1T-VTe2 (P-3m1), -1.5% biaxial strain in the (0001) plane
functional: PBEsol+DMFT
maximum long-time d-shell magnetic moment in the paramagnetic phase: 0.996 Bohr magnetons
max. d-shell μ_inst: 2.133 Bohr magnetons
QP mass enhancement: 1.962

ω-Fe (P6/mmm, no. 191)
functional: PBEsol+DMFT
maximum long-time d-shell magnetic moment in the paramagnetic phase: 1.901 Bohr magnetons
max. d-shell μ_inst: 2.459 Bohr magnetons
QP mass enhancement: 4.675

monoclinic WTiSiGe3 (C2, no. 5)
functional: PBEsol+DMFT
maximum long-time d-shell magnetic moment in the paramagnetic phase: 0.109 Bohr magnetons
max. d-shell μ_inst: 1.631 Bohr magnetons
QP mass enhancement: 1.064

Mn2SnS4 (Cmmm), +2.25% shear strain between [010] and [100]
functional: PBEsol+DMFT
maximum long-time d-shell magnetic moment in the paramagnetic phase: 4.779 Bohr magnetons
max. d-shell μ_inst: 4.801 Bohr magnetons

tetragonal Rh2PtSn (P4/mmm, no. 123)
functional: PBEsol+DMFT
maximum long-time d-shell magnetic moment in the paramagnetic phase: 0.086 Bohr magnetons
max. d-shell μ_inst: 1.219 Bohr magnetons
QP mass enhancement: 1.122

tetragonal ordered Mn2FeGe0.5Si0.5 (P-4m2, no. 115)
functional: PBEsol+DMFT
maximum long-time d-shell magnetic moment in the paramagnetic phase: 2.738 Bohr magnetons
max. d-shell μ_inst: 3.078 Bohr magnetons

CoV (Pm-3m)
functional: PBEsol+DMFT
maximum long-time d-shell magnetic moment in the paramagnetic phase: 0.828 Bohr magnetons
max. d-shell μ_inst: 1.985 Bohr magnetons
QP mass enhancement: 2.252

tetragonal Cu2CrS4 (P-42m, no. 111)
functional: PBEsol+DMFT
maximum long-time d-shell magnetic moment in the paramagnetic phase: 0.060 Bohr magnetons
max. d-shell μ_inst: 1.851 Bohr magnetons

tetragonal HfNbCN (P4/mmm, no. 123)
functional: PBEsol+DMFT
maximum long-time d-shell magnetic moment in the paramagnetic phase: 0.075 Bohr magnetons
max. d-shell μ_inst: 1.645 Bohr magnetons
QP mass enhancement: 1.065

cubic LiCo2Ge (Fm-3m, no. 225)
functional: PBEsol+DMFT
maximum long-time d-shell magnetic moment in the paramagnetic phase: 0.146 Bohr magnetons
max. d-shell μ_inst: 1.365 Bohr magnetons
QP mass enhancement: 1.467

trigonal Hf2TiTe6 (P-3m1, no. 164)
functional: PBEsol+DMFT
maximum long-time d-shell magnetic moment in the paramagnetic phase: 0.044 Bohr magnetons
max. d-shell μ_inst: 1.451 Bohr magnetons
QP mass enhancement: 1.049

B11 TiAg (P4/nmm, no. 129), +2.4% axial strain in the [110] direction
functional: PBEsol+DMFT
maximum long-time d-shell magnetic moment in the paramagnetic phase: 0.021 Bohr magnetons
max. d-shell μ_inst: 1.674 Bohr magnetons
QP mass enhancement: 1.129

hexagonal ZrRu6Si4 (P-6m2, no. 187)
functional: PBEsol+DMFT
maximum long-time d-shell magnetic moment in the paramagnetic phase: 0.120 Bohr magnetons
max. d-shell μ_inst: 1.474 Bohr magnetons
QP mass enhancement: 1.163

Nb2PtAl3 (P3m1)
functional: PBEsol+DMFT
maximum long-time d-shell magnetic moment in the paramagnetic phase: 0.124 Bohr magnetons
max. d-shell μ_inst: 1.735 Bohr magnetons
QP mass enhancement: 1.084

tetragonal Zr2VC2N (I4/mmm, no. 139)
functional: PBEsol+DMFT
maximum long-time d-shell magnetic moment in the paramagnetic phase: 1.309 Bohr magnetons
max. d-shell μ_inst: 1.998 Bohr magnetons

orthorhombic MnCoNi4 (Pmm2, no. 25), under an applied pressure of 10 GPa
functional: PBEsol+DMFT
maximum long-time d-shell magnetic moment in the paramagnetic phase: 3.147 Bohr magnetons
max. d-shell μ_inst: 3.408 Bohr magnetons

tetragonal Ti2FeIr2PdAl2 (P-4m2, no. 115)
functional: PBEsol+DMFT
maximum long-time d-shell magnetic moment in the paramagnetic phase: 0.665 Bohr magnetons
max. d-shell μ_inst: 1.786 Bohr magnetons
QP mass enhancement: 1.569

orthorhombic Y2Mn2IrRuGe4 (C222, no. 21)
functional: PBEsol+DMFT
maximum long-time d-shell magnetic moment in the paramagnetic phase: 2.962 Bohr magnetons
max. d-shell μ_inst: 3.239 Bohr magnetons

orthorhombic Ti2TaAl3 (Cmmm, no. 65)
functional: PBEsol+DMFT
maximum long-time d-shell magnetic moment in the paramagnetic phase: 0.202 Bohr magnetons
max. d-shell μ_inst: 1.633 Bohr magnetons
QP mass enhancement: 1.165

tetragonal Pd3FeZn2 (P4/mmm, no. 123), lattice fixed to that of Pd3FeCu2
functional: PBEsol+DMFT
maximum long-time d-shell magnetic moment in the paramagnetic phase: 2.797 Bohr magnetons
max. d-shell μ_inst: 2.883 Bohr magnetons

BaRh2Ge2 (I4/mmm), on the lattice of BaAg2Ge2
functional: PBEsol+DMFT
maximum long-time d-shell magnetic moment in the paramagnetic phase: 0.124 Bohr magnetons
max. d-shell μ_inst: 1.156 Bohr magnetons
QP mass enhancement: 1.125

tetragonal Ti2SiPTe2 (P-4m2, no. 115), lattice fixed to that of Hf2SiPTe2
functional: PBEsol+DMFT
maximum long-time d-shell magnetic moment in the paramagnetic phase: 0.097 Bohr magnetons
max. d-shell μ_inst: 1.601 Bohr magnetons
QP mass enhancement: 1.129

cubic MnAl (Pm-3m, no. 221), (110) biaxial strain, ε = +1.6%
functional: PBEsol+DMFT
maximum long-time d-shell magnetic moment in the paramagnetic phase: 2.612 Bohr magnetons
max. d-shell μ_inst: 2.998 Bohr magnetons

stannite Cu2CoSiS4
functional: PBEsol+DMFT
remark: not the ground state
maximum long-time d-shell magnetic moment in the paramagnetic phase: 2.812 Bohr magnetons
max. d-shell μ_inst: 2.858 Bohr magnetons